DFT results

We ran PBE+D3(BJ) on Sn2SSe2Te in P3m1 (at 4 GPa) and found that its lattice parameter a is 3.725 angstrom, its lattice parameter c is 11.82 angstrom, its mass density is 6.488 g/cm^3, its mean NN distance is 2.754 angstrom, its d_min(S–first shell) is 2.613 angstrom and its maximum first-shell bond length around sulfur is 2.613 angstrom.
We ran PBE+U on Sr4IrMnO8 in P4/mmm and found that its lattice parameter a is 3.915 angstrom and its lattice parameter c is 12.71 angstrom.